Task: estimate the HSE06-D3//r2SCAN+rVV10 result for AlMe3 adsorbed on Si(110), with one H on each top Si atom (coverage 0.80 per nm², intact) (remark: not checked against measurements).
Answer: ΔE_ads relative to ½ Al2(CH3)6(g) -0.03 eV

Task: estimate the rev-vdW-DF2 on r2SCAN+rVV10 geometries result for one Bi atom on a free-standing trigonal-prismatic (1H) WS2 monolayer lacking one S atom in the upper face and the S atom directly beneath it (remark: the same calculation in r2SCAN+rVV10 missed its lab check; a lower state that displaces an atom of the sheet isn't counted).
Answer: −ΔE_ads at the most stable site, relative to the free atom 2.46 eV and energy relative to an adatom on the pristine sheet at its deepest site -2.14 eV

Task: estimate the HSE06 result for polar orthorhombic (Pca21) HfO2 with La on 12.5% of the cation sites and compensating vacancies on 3.12% of the O sites (stress-free, one quasi-random Hf28La4O62 cell, single domain, axis 1 the long one and 3 along the polarization as counted from fluorite) (remark: not checked against measurements; the polar phase is strongly distorted).
Answer: piezoelectric strain constant d33 2.9 pm/V, piezoelectric strain constant d31 -6.0 pm/V, piezoelectric strain constant d32 -3.2 pm/V, piezoelectric strain constant d15 -4.1 pm/V, piezoelectric strain constant d24 9.9 pm/V and d33,f (clamped film, along c) 0.16 pm/V

Q: What does HSE06 give for one added water molecule (whole or as two hydroxyls) in amorphous Ga2O3 (at a site beside a void where it rests at charge 0 as two hydroxyls, with O bonded to Ga at 1.89 Å, Ga at 1.92 Å, and O bonded to Ga at 1.93 Å, Ga at 2.14 Å) (remark: a learned potential made the glass; not checked against measurements, and a related check on crystals missed; one site in one model)?
A: The energy of two hydroxyls relative to the intact molecule is -0.94 eV.